Calculated properties

Compound, Symmetry, System, Method, Remark, Result
unsupported (100) nanosheet comprising 6 cationic layers of m-HfO₂ (P21/c), -, "under +1.5% biaxial strain, clean surfaces", r2SCAN+rVV10, this method missed its lab check, "Δd_1,2/d_bulk (cation layers counted from the surface, average of both surfaces) -2.5 %; Δd_2,3/d_bulk (cation layers counted from the surface, average of both surfaces) 0.1 %; Δd_3,4/d_bulk (cation layers counted from the surface, average of both surfaces) -0.3 %"
H loss from Ta(NH₂)F₃* to give Ta(NH)F₃* and H* on the N-terminated (101̄1) facet of epsilon-TaN, -, -, harmonic transition-state theory on RPBE//rev-vdW-DF2, -, "decadic logarithm of the forward rate coefficient in s⁻¹ at 200 °C 0.1; decadic logarithm of the forward rate coefficient in s⁻¹ at 300 °C 2.4; decadic logarithm of the forward rate coefficient in s⁻¹ at 400 °C 4.0; log10 of the site-normalized backward rate constant in s⁻¹ at unit coverages, 300 °C -8.5"
Ti₂N, "P4₂/mnm, No. 136", carbon trapped by the titanium vacancy, PBEsol on rescaled r2SCAN geometries, "not checked against measurements; the lowest interstitial has a host atom off its site, which may take a high barrier to reach; in the undisturbed crystal it would dissolve less, bind to vacancies much more strongly and perhaps move faster", log₁₀(N_vac/N_host) for a trapped C fraction of 0.5 at T = 100 °C -2.9; log₁₀(N_vac/N_host) for a trapped C fraction of 0.5 at T = 400 °C -1.6; log₁₀(N_vac/N_host) for a trapped C fraction of 0.5 at T = 800 °C -1.0
4H-SiC, "P6₃mc, No. 186", "Coᵢ, in the lowest-energy configuration along its migration path", r2SCAN, the supercell may bias an open shell's anisotropy; not checked against measurements, "lowest principal value of the elastic dipole tensor for q = +1, E_F = E_VBM (positive = expansive) 5.6 eV; middle eigenvalue of the elastic dipole tensor, charge state +1, E_F at the valence band maximum (positive for lattice expansion) 14.5 eV; largest principal value of the elastic dipole tensor in charge state +1 with the Fermi level at the VBM (positive for lattice expansion) 14.5 eV"
gaseous IO, -, name: iodine monoxide, ωB97X-D3(BJ), -, Hirshfeld partial charge on oxygen -0.23 e; Hirshfeld partial charge on iodine 0.23 e; Hirshfeld spin on O 0.67; Hirshfeld spin on I 0.33
pair of neutral B and Ta atoms in vacuum, -, "lowest electronic state found, unrestricted calculation", scalar-relativistic PBE0, unlike r2SCAN's, excess of α over β electrons at an interatomic distance of 1.4 Å 0.00
clean (110) facet of W, -, "reaction HfCp2Me2 → Hf(C5H5)2Me* + Me* (HfCp2Me2 = bis(cyclopentadienyl)dimethylhafnium) at a full inhibitor layer of trimethoxy(propyl)silane (bound by Si(nPr)(OMe)3 → SiC5H13O2* + CH2O* + ½ H2; 2.0 per nm²), surface cell area 1.48 nm², p = 10 Pa", transition-state theory on optB88-vdW//r2SCAN+rVV10, "not checked against measurements; a product has no bond to the surface, and might desorb; an unconfirmed saddle; the inhibitors move aside, over an unknown barrier; with estimated vibrations", log10(k_rev/s⁻¹) at 250 °C 3.2
AlN, P63mc, "wurtzite structure, in tension along [2-1-10], other stresses relaxed", r2SCAN, -, strain energy at 15% tensile strain 187.9 meV/atom; strain energy at 16.5% tensile strain 218.5 meV/atom; strain energy at 17% tensile strain 230.6 meV/atom; strain energy at 17.5% tensile strain 240.5 meV/atom; strain energy at 17.8% tensile strain 247.0 meV/atom
a-InGaO (In:Ga = 1:1), -, "O atom (of a hydroxyl; neighbours In at 2.13 Å (which has 6 O), In at 2.16 Å (5 O), Ga at 2.28 Å (6 O); H at 0.985 Å; 0.99 Å from the defect) at interstitial H (charge +1; as a hydroxyl; nearest metals In at 2.6 Å, Ga at 2.8 Å, In at 2.8 Å, Ga at 3.0 Å and Ga at 3.0 Å)", LAK ΔSCF on r2SCAN geometries, "a learned potential made the glass; without the cell's charged background, about 0.2 eV higher per unit of positive charge", O 1s binding energy relative to the average for oxygen in the defect-free film 1.55 eV
reaction Hf(N(CH3)2)2N* → Hf(N(CH3)2)2* + N* on Hf/N-terminated HfN(100), -, -, harmonic transition-state theory on rev-vdW-DF2, this method missed its lab check on barriers; the program warned about an electronic state, "decadic logarithm of the forward rate coefficient in s⁻¹ at 200 °C -19.4; decadic logarithm of the forward rate coefficient in s⁻¹ at 300 °C -13.7; decadic logarithm of the forward rate coefficient in s⁻¹ at 400 °C -9.6; log10 of the site-normalized backward rate constant in s⁻¹ at unit coverages, 300 °C 8.2"
gas-phase dissociative electron attachment e⁻ + SiH2(SiMe3) → SiH2⁻ + SiMe3, -, -, ωB97M-V//ωB97X-D3(BJ), not checked against measurements, thermochemical threshold at 0 K 1.48 eV
the gas-phase reaction B(NEtMe)3 + HF → BF(NEtMe)2 + HNEtMe, -, -, transition-state theory on r2SCAN-D4//PBE0-D3(BJ), not checked against measurements; the barrier from the reactants' complex may be much higher, "lg(k′/s⁻¹) at 200 °C and 100 Pa coreactant partial pressure, pseudo-first-order -1.4; lg(k′/s⁻¹) at 300 °C and 100 Pa coreactant partial pressure, pseudo-first-order -0.7; lg(k′/s⁻¹) at 400 °C and 100 Pa coreactant partial pressure, pseudo-first-order -0.2"
2×1-reconstructed Si(100) with both atoms of each dimer terminated by one H apiece, -, "reaction Si-H* + SiH3Cl → Si-SiH3* + HCl, lateral cell area: 1.18 nm²", ωB97M-V//r2SCAN+rVV10 with a CCSD(T) cluster correction, not checked against measurements, reaction energy from the separated reactants to the adsorbed products 0.46 eV; ΔE_rxn (separated reactants → separated products) 0.59 eV; desorption energy of the gaseous by-product 0.13 eV
a-InGaZnO (In:Ga:Zn = 1:4:1) with one O atom replaced by N, -, "per-site values, averaged", HSE06, "a learned potential made the glass; not checked against measurements, and a related check on crystals missed; the RPA puts such levels lower in energy", trap depth E_c − E_t (-/+) 1.07 eV
homogeneous gas reaction OsO₄ + CH₄ → OsO₂(CH₃O)(OH) (addition route), -, -, ωB97X-D3(BJ), -, activation entropy at 298 K and 1 bar relative to the separated reactants on the singlet surface -121.9 J/(mol K); zero-point energy correction to the activation enthalpy from separated reactants (singlet pathway) -4.4 kJ/mol
pair of neutral Al and Re atoms in vacuum, -, "lowest electronic state found, unrestricted calculation", scalar-relativistic r2SCAN, -, excess of α over β electrons at an interatomic distance of 1.4 Å 4; excess of α over β electrons at an interatomic distance of 1.5 Å 4; excess of α over β electrons at an interatomic distance of 1.6 Å 4; excess of α over β electrons at an interatomic distance of 1.8 Å 4; excess of α over β electrons at an interatomic distance of 2 Å 4